DFT results

compound, symmetry, case, functional, remark, result
TaN, P-6m2, "dissolved Rh, rich limits set by the pure elements or spontaneous vacancies, ignoring other compounds", PBEsol on r2SCAN geometries, the same calculation in r2SCAN missed its lab check, "equilibrium activation energy Q for diffusion via Ta vacancies in the Ta-rich limit, measured from its lowest-energy site 6.50 eV; equilibrium activation energy for diffusion by the N vacancy mechanism, relative to its most stable site (Ta-rich limit) 8.49 eV; equilibrium activation energy for diffusion by the Ta vacancy mechanism, relative to its most stable site (N-rich limit) 3.83 eV; equilibrium activation energy Q for diffusion via N vacancies in the N-rich limit, measured from its lowest-energy site 16.49 eV"
tantalum carbide (Ta2C), "P-3m1, #164", "Bi impurity, element-rich limits at μ_i = μ_i(pure element) or where a vacancy formation energy reaches zero, other compounds neglected", optB86b-vdW on r2SCAN geometries, the same calculation in r2SCAN missed its lab check, "equilibrium activation energy Q for diffusion via Ta vacancies in the Ta-rich limit, measured from its lowest-energy site 8.21 eV; equilibrium activation energy for diffusion by the Ta vacancy mechanism, relative to its most stable site (C-rich limit) 7.21 eV"